Computed values

compound	symmetry	functional	⟨d⟩ from the Hf site to its 10 NNs [Å]
Hf2GeSi3	C2	DFT-r2SCAN	2.824